Computed values

According to HSE06, CaGaAlSe4 (calcium gallium aluminum selenide) in #125 has a calculated electronic band gap of 3.31 eV.
According to r²SCAN, intermetallic CaRu in #221 (without spin polarization) has a V/N of 19.5 Å3/atom.
At the r²SCAN level, neutral V_{Bi} in monoclinic BiO3Sr (Bi-rich regime) shows an E_f of 3.98 eV.
According to r²SCAN, a (023)-oriented surface of AlTi2O5 (aluminum titanium oxide) in #63 has an E_vac − EF of 3.58 eV.
According to r²SCAN, BiAuO2 (bismuth gold oxide) in #194 has a V/N of 17.7 Å3/atom.
At the the study of adsorption in HSE06 (starting from r2SCAN's structures) level, a (111)-oriented surface of face-centered cubic Rh (slab: large) shows a HSE06 adsorption energy of CO of -2.07 eV.
At the r²SCAN level, intermetallic Nb6Zn7 in #166 shows a shear modulus μ of 99 GPa and a Young's modulus E of 247 GPa.
According to r²SCAN, a (021)-oriented surface of BiGeLa in #63 has an E_vac − EF of 4.20 eV.
At the r²SCAN level, CoSSb in #198 shows a density of 7.12 g/cm3, an E_compound − E_competing phases of 21 meV/atom and a cohesive energy of 3.73 eV/atom. In the lab, it shows a density of 7.08 g/cm³ (ullmannite type, 298 K, high-pressure modification, X-ray density).
At the r²SCAN level, a (010)-oriented surface of Al5As3Se3 in #8 shows a surface energy σ of 0.71 J/m2.
At the r2SCAN+rVV10 level, a (100)-oriented surface of intermetallic Hg2InBi5 in #8 shows a surface energy σ of 0.48 J/m2.
According to r2SCAN+U, SrV4O10 (strontium vanadium oxide) in #2 has a bulk elastic modulus of 100 GPa.